TASK predicts that BeO [P42/mnm] (+3% uniaxial strain along [100]) has a computed direct band gap of 9.489 eV. Experimentally, unstrained BeO (P63mc) has a band gap of 10.6 eV.
DFT (PBEsol) predicts that orthorhombic InN5Sc3Y [Imm2, orthorhombic] has a lowest optical phonon frequency at Γ (imaginary shown as negative) of 101.1 cm-1.